Computed values

At the r2SCAN meta-GGA level, Ba2TeBr2 (#164) shows a modulus of rigidity (G) of 12 GPa and a Young's modulus (Y) of 32 GPa.
According to HSE06+D3, Bi2GeTe4 (R-3m) has a calculated band gap E_g of 0.8 eV. In experiments on it, the band gap is 0.19 eV (trigonal).
According to r2SCAN meta-GGA, a neutral lead-site vacancy in PbCa2O4 (#55) (Pb-rich regime) has a ΔE_f of 8.0 eV.
According to r2SCAN+rVV10, MgPdF6 (R-3) has a calculated band gap E_g of 2.5 eV.